α-cristobalite SiO2(101) with 4.9 single silanols per nm², band of the rock of CH2 bonded to C and O (mixed with the bend of OH bonded to C and Hf; skeletal bend at OH bonded to C and Hf; the 3rd highest in wavenumber of 3 such; one mode per cell) at the reacting site after the step O-HfCl3* + glycol → O-HfCl2(OCH2CH2OH)* + HCl (earlier: HfCl4 binds at O-H and loses Cl as HCl), 1.6 nm² cell
functional: PBEsol
remark: such values missed their lab check in r2SCAN+rVV10; another conformer than in r2SCAN+rVV10; the product may have lower forms
harmonic wavenumber: 570 cm-1